Simulation summary

gas-phase oxidative addition Ir(EtCp)(CO) + CH4 → IrH(EtCp)(CH3)(CO); ωB97M-V//ωB97X-D3(BJ) (remark: this method missed its lab check on transition metals' reaction enthalpies; strong spin-orbit coupling is left out); 298 K reaction enthalpy: -162.2 kJ/mol; Gibbs free energy of reaction at 100 °C and 1 bar: -100.0 kJ/mol; Gibbs free energy of reaction at 200 °C and 1 bar: -83.7 kJ/mol; Gibbs free energy of reaction at 300 °C and 1 bar: -67.5 kJ/mol; Gibbs free energy of reaction at 400 °C and 1 bar: -51.7 kJ/mol
cubic diamond (C), complex of a magnesium substitutional and a sulfur substitutional, charge +1, spin 1/2, about C3v symmetry, nucleus: C with 3 C at 1.47 to 1.59 Å and 1 Mg at 1.82 Å, with the most spin, mean of 3 alike; HSE; smallest-magnitude principal value of the ¹³C hyperfine tensor: 16.3 MHz; principal ¹³C hyperfine coupling constant of intermediate magnitude: 16.5 MHz; ¹³C hyperfine principal value A_zz (largest in magnitude): 85.2 MHz; core polarisation term of the ¹³C isotropic HFCC: -26.7 MHz
m-HfO2, complex of oxygen-site sulfur and a missing oxygen atom, charge -1, spin 1/2, on the O site with 3 Hf at a mean 2.08 Å and the O site with 3 Hf at a mean 2.08 Å, about C1 symmetry, nucleus: Hf with 7 O at 2.07 to 2.26 Å, 3.09 Å from the atom with the most spin; HSE (remark: hardly checked against measurements for such a metal; this charge is never the stable one; the orbital term is left out, and may be large; the isotropic part lacks core polarization); smallest-magnitude principal value of the ¹⁷⁷Hf hyperfine tensor: -3.57 MHz; principal component of A(¹⁷⁷Hf) with the second-largest magnitude: -20.7 MHz; hafnium-177 hyperfine interaction tensor eigenvalue farthest from zero: -25.4 MHz
zircon-type ZrSiO4, silicon-site palladium, using elemental reference phases for the atomic chemical potentials; HSE (remark: a hybrid suits this metal reservoir poorly; not checked against measurements); midgap formation energy: 10.30 eV; favored charge state for the Fermi level at the gap center: -1 e; formation energy at the VBM for charge state +1: 10.29 eV; formation energy at the VBM for charge state 0: 11.36 eV; formation energy at the VBM for charge state -1: 13.53 eV; formation energy at the VBM for charge state -2: 16.94 eV
wurtzite AlN, complex of aluminum-site gallium and aluminum-site zirconium, charge 0, spin 1/2, about Cs symmetry, nucleus: Al with 4 N at 1.85 to 1.90 Å, 3.21 Å from the atom with the most spin, mean of 2 alike; r2SCAN on HSE06 geometries (remark: the sign means little, as η is near 1); ²⁷Al quadrupolar coupling constant: 2.26 MHz
cubic BN [F-43m], boron-site cobalt, +1 charge state, S = 1/2, symmetry close to Cs; DD-PBE0 on HSE06 geometries; total net spin on boron atoms: 0.04 electrons; total net spin on cobalt atoms: 0.82 electrons; total net spin on nitrogen atoms: 0.14 electrons
reaction Ru(acac)2(CO)2* + H* → Ru(acac)(CO)2* + Hacac* on Al/Ru-terminated RuAl(110), Hacac: acetylacetone (enol), acac: acetylacetonate; optB88-vdW//rev-vdW-DF2 (remark: this method puts whole depositions too far uphill); ΔE of reaction with adsorbates at infinite separation: -0.73 eV
H atom transfer from adsorbed CH2CHCH to the Al-terminated Ni2Al3(10-11) surface, leaving CHCHCH*; harmonic transition-state theory on optB88-vdW//rev-vdW-DF2 (remark: the same calculation in rev-vdW-DF2 missed its lab check on barriers); log10 of the rate constant of the forward reaction in s⁻¹ at 200 °C: 3.4; log10 of the rate constant of the forward reaction in s⁻¹ at 300 °C: 5.1; log10 of the rate constant of the forward reaction in s⁻¹ at 400 °C: 6.3; log10 of the reverse reaction rate per site in s⁻¹ at unit coverages and 300 °C: 1.2
N3≡Ga• + NH2 near the polar-face SiO2/GaN interface, Ga-face GaN(0001)/SiO2, interface no. 1, 0.7 Å on the GaN side; r²SCAN (remark: one site in one model; the site was built around H, so may be tight; a lower structure may be missing; its depth differs with its charge; not checked against measurements); E_bind (>0 = bound) relative to free NH2•, charge +1 before and after: 1.69 eV
(100) germanium substrate, originally bare with buckled dimers in a p(2×2) pattern, that has taken up 3.1 × 10¹⁴ O atoms cm⁻², recoil ejection of Ge from the surface, kick along the outward normal to the Ge atom, which has 1 Ge-Ge and 3 Ge-O bonds to the surface and is outermost, 1.28 nm² cell at 0 K; r2SCAN molecular dynamics (remark: this method missed its lab check on differences between elements' cohesive energies; may be off, as the trajectory didn't conserve energy well; from the kinematics of one elastic head-on hit from behind, so not a sputtering threshold); minimum He ion energy needed to transfer the threshold recoil energy: 21.3 eV; minimum Ne ion energy needed to transfer the threshold recoil energy: 6.18 eV; minimum Ar ion energy needed to transfer the threshold recoil energy: 4.60 eV; minimum Kr ion energy needed to transfer the threshold recoil energy: 4.23 eV; minimum Xe ion energy needed to transfer the threshold recoil energy: 4.59 eV; threshold electron energy for knock-on ejection: 124 keV
Cu [Fm-3m], cleavage through a sheet of Se on Cu sites in the (100) plane, 3.92 Se per nm² or 1 per 4 primitive cells of the plane, neutral cell, cut between atomic planes 1.79 Å apart; r²SCAN (remark: not checked against measurements); ideal work of separation to form two relaxed surfaces: 2.31 J/m^2
unsaturated bond on a Ga atom bonded to three N atoms, close to the interface of Al2O3 on Al0.25Ga0.75N(0001), 0.9 Å into the Al0.25Ga0.75N from interface 1, the Ga face, (0001), of Al0.25Ga0.75N against Al2O3, total charge 0, reaction: Ga-H → bare Ga + H on a nearby anion; RPBE + transition-state theory with a kT/h prefactor (remark: one path at one site in one model; not checked against measurements); log10 of the ZPE-corrected forward rate constant in s⁻¹ at 125 °C: -15.2; log10 of the ZPE-corrected forward rate constant in s⁻¹ at 400 °C: -3.5; log10 of the ZPE-corrected reverse rate constant in s⁻¹ at 125 °C: 5.8; log10 of the ZPE-corrected reverse rate constant in s⁻¹ at 400 °C: 9.0
H_i near the interface of Al0.25Ga0.75As grown pseudomorphically on GaAs(001), GaAs side of interface 1 at 5.7 Å, 1 As + 1 Ga bonded (q = +1) and 1 Ga bonded (q = -1); HSE (remark: one site in one model; a metastable level; its depth differs with its charge; this method missed its lab check; includes rebonding); 1D configuration coordinate offset ΔQ, charge states 0/-1: 10.7 amu^½ Å
non-polar orthorhombic (Pbcn) HfO2 with S on 6.25% of the anion sites, Hf32O60S4 periodic cell, no epitaxial constraint, relaxed lattice; r2SCAN+rVV10 (remark: not checked against measurements); ΔE vs. Pca2_1: 10.1 meV per formula unit
single iron adatom at an A-type step, with its square microfacet, on Ag(111); transition-state theory on r2SCAN+rVV10 (remark: this method missed its lab check on barriers; the prefactor is assumed, and may be tenfold off); k_ex,down per path (T = 25 °C): 2.2e+08 s⁻¹; k_ex,down per path (T = 100 °C): 1.4e+09 s⁻¹; k_ex,down per path (T = 250 °C): 1.1e+10 s⁻¹; k_ex,down per path (T = 400 °C): 3.6e+10 s⁻¹
amorphous In-Zn oxide (In:Zn = 1:2), Zn atom (with a share of the trapped electrons; neighbours O at 1.98, 2.01 and 2.04 Å; nearest metal In at 2.56 Å; 1.89 Å from the defect) at an O vacancy holding one H (charge -1; as H on metal; the missing O was bonded to 2 In and 2 Zn; nearest metals Zn at 1.9 Å, In at 1.9 Å, Zn at 2.4 Å, In at 2.6 Å and Zn at 3.0 Å); r²SCAN (remark: a learned potential made the glass; it may ionize in a larger cell; metals trap two of the electrons, and in HSE06 such forms are almost never as stable as charge +1); sphere-projected s population difference for the same atom (defective minus defect-free): 0.05
reaction MoH2Cp2* → MoHCp2* + H* on Mo(110) precovered with 4.6 NH per nm², in-plane cell area 1.75 nm²; RPBE//rev-vdW-DF2 (remark: an adsorbate's ring lies on the surface, and has nearly left its metal); E_TS − E_IS, with the adsorbed reactant as initial state: 0.14 eV
(Y, Ta):HfO2, antipolar orthorhombic Pbca, Y/(all cations) = 6.25%, Ta/(all cations) = 6.25%, lattice-matched to the polar phase's (001) plane under 0% biaxial strain, own minimum-energy orientation, cation disorder from a single Hf28Y2Ta2O64 SQS; r2SCAN+rVV10; mean net Bader charge of Y: 2.25 e; mean net Bader charge of Hf: 2.73 e; mean net Bader charge of Ta: 3.04 e; mean net Bader charge of O: -1.36 e
reaction SiI* + H* → HI* + Si* on Mo/Si-terminated tetragonal MoSi2(110); RPBE//rev-vdW-DF2 (remark: no saddle was found on the path); maximum energy along the proposed reaction path, relative to the separately adsorbed reactants: 1.07 eV
a-In-Ga-O (cation ratio In:Ga = 3:1), O atom (bonded to 3 In and 1 Ga at 1.87 to 2.33 Å), pristine, quenched model 5; r²SCAN (remark: such values missed their lab check; a learned potential made the glass); ¹⁷O quadrupole coupling C_Q (eQV_zz/h): -2.55 MHz; η (EFG): 0.68
gas-phase protolysis Cu(P(CH3)3)Cp + HI → Cu(P(CH3)3)I + CpH; ωB97M-V//ωB97X-D3(BJ) (remark: this method missed its lab check on transition metals' reaction enthalpies); 298 K reaction enthalpy: -77.7 kJ/mol; Gibbs free energy of reaction at 100 °C and 1 bar: -83.5 kJ/mol; Gibbs free energy of reaction at 200 °C and 1 bar: -85.1 kJ/mol; Gibbs free energy of reaction at 300 °C and 1 bar: -86.6 kJ/mol; Gibbs free energy of reaction at 400 °C and 1 bar: -87.8 kJ/mol
chd adsorbed on Ir(111) precovered with 5.8 CO per nm², 1.03 nm² cell, chd: 1,3-cyclohexadiene; r2SCAN+rVV10//rev-vdW-DF2 (remark: the same calculation in rev-vdW-DF2 missed its lab check on clean surfaces; the layer rearranges into a higher form than its reference, and a lower one may exist); E_ads (negative if bound): -2.33 eV; coverage-induced change in adsorption energy from the clean surface (positive if weaker): 0.64 eV
a Ge dangling bond (backed by two Ge and one Si) with N in place of the Ge near the interface of SiO2 on relaxed Si0.25Ge0.75(001), 0.5 Å into the Si0.25Ge0.75 from interface 2; HISS (remark: one site in one model; the same calculation in HSE06 missed its lab check); (0/-1) charge transition level above the VBM of Si0.25Ge0.75: 1.08 eV; (-1/-2) charge transition level above the VBM of Si0.25Ge0.75: 0.93 eV
a-In–Ga–Zn–O with cation ratio In:Ga:Zn = 2:3:1, O atom (bonded to 2 In and 1 Ga; 3.92 Å from the defect) at interstitial H (charge -1; as H on metal; nearest metals In at 1.9 Å, In at 2.0 Å, Ga at 2.7 Å, In at 3.1 Å and Zn at 3.2 Å); r²SCAN (remark: not checked against measurements; a learned potential made the glass; usually not the lowest form at this charge; includes a lasting rearrangement of the glass; without the cell's charged background, about 0.2 eV higher per unit of positive charge; with the core hole its sign may differ); initial-state O 1s binding energy relative to the average for oxygen in the defect-free film: -0.31 eV; initial-state chemical shift of the O 1s XPS binding energy from the same atom's defect-free value: 0.06 eV